Formula; Space group; System; Theory; Remark; Result; experiment
Na2BaSiSe4; I-42m; -; DFT-PBEsol; -; "theoretical maximum gap around the Fermi energy 2.176 eV; theoretical energy of the lowest unoccupied state relative to the highest occupied state 2.176 eV"; -
Mg2Cd4HgSe7; R3m; I substituting for Se (site 3 of 7), 1 in 28; DFT-r2SCAN; -; "theoretical maximum gap around the Fermi energy 0.947 eV; theoretical energy of the lowest unoccupied state relative to the highest occupied state 0.000 eV"; -
KLaTi2O6; C2/m; -; DFT-PBEsol; -; "theoretical maximum gap around the Fermi energy 3.507 eV; theoretical energy of the lowest unoccupied state relative to the highest occupied state 3.507 eV"; -
CdSiPAs; I212121; Sn substituting for Si, 1 in 10; DD-RSH-CAM; -; "theoretical maximum gap around the Fermi energy 1.776 eV; theoretical energy of the lowest unoccupied state relative to the highest occupied state 1.776 eV"; -
Cs2PdI2Cl4; I4/mmm; neutral Cs vacancy, 36-atom cell; mBEEF; -; "theoretical maximum gap around the Fermi energy 1.227 eV; theoretical energy of the lowest unoccupied state relative to the highest occupied state 0.000 eV"; -
Sn2STe; Pmc21; Cl substituting for Te, 1 in 8; DFT-r2SCAN; -; "theoretical maximum gap around the Fermi energy 0.280 eV; theoretical energy of the lowest unoccupied state relative to the highest occupied state 0.000 eV"; -
Bi2O2ClBr; -; isolated sheet, under -2% of biaxial strain in its plane; DFT-HSE06; -; "theoretical maximum gap around the Fermi energy 3.688 eV; theoretical energy of the lowest unoccupied state relative to the highest occupied state 3.688 eV"; -
MgCd4Se2Te3; Cm; neutral Cd vacancy (next to 4 Te), 30-atom cell; DFT-r2SCAN; doubtful: the moment doesn't fit the electron count, so bands are partly filled on this k-mesh; "theoretical maximum gap around the Fermi energy 0.649 eV; theoretical energy of the lowest unoccupied state relative to the highest occupied state 0.000 eV"; -
BaSrMnO4; I4mm; Fe substitutional on Mn, 1 in 4; DD-RSH-CAM; -; "theoretical maximum gap around the Fermi energy 1.433 eV; theoretical energy of the lowest unoccupied state relative to the highest occupied state 1.433 eV; total spin moment m_s of the cell 1 Bohr magnetons; highest spin moment of any atom 3.994 Bohr magnetons"; -
Rb2Pt3S4; Fmmm; neutral H interstitial, 36-atom cell; DFT-PBEsol; -; "theoretical maximum gap around the Fermi energy 0.985 eV; theoretical energy of the lowest unoccupied state relative to the highest occupied state 0.056 eV"; -
Pb4SSe2Te; P2/m; neutral Se on the S site, 32-atom cell; DD-r2SCANH; -; "theoretical maximum gap around the Fermi energy 0.641 eV; theoretical energy of the lowest unoccupied state relative to the highest occupied state 0.641 eV"; -
InGa2Al3Sb6; Cm; -; DFT-PBEsol; -; "theoretical maximum gap around the Fermi energy 0.354 eV; theoretical energy of the lowest unoccupied state relative to the highest occupied state 0.354 eV"; -
Ga5Al3TeSe7; P3m1; -; HSE06+D3(BJ); -; "theoretical maximum gap around the Fermi energy 1.204 eV; theoretical energy of the lowest unoccupied state relative to the highest occupied state 1.204 eV"; -
CdAs2; I4122; Bi substitutional on As, 6.25% Bi; DFT-HSE06; -; "theoretical maximum gap around the Fermi energy 0.809 eV; theoretical energy of the lowest unoccupied state relative to the highest occupied state 0.809 eV"; undoped CdAs2 (I4122): band gap 1.0 eV (approximate value, crystalline)
BaIn2Te4; Cccm; -; DFT-HSE06; -; "theoretical maximum gap around the Fermi energy 1.751 eV; theoretical energy of the lowest unoccupied state relative to the highest occupied state 1.751 eV"; -
Cu2ZnSnS4; I-4; Mn substituting for Zn, 1 in 4; DD-RSH-CAM; -; "theoretical maximum gap around the Fermi energy 1.615 eV; theoretical energy of the lowest unoccupied state relative to the highest occupied state 1.615 eV; total spin moment m_s of the cell 5 Bohr magnetons; highest spin moment of any atom 4.531 Bohr magnetons"; -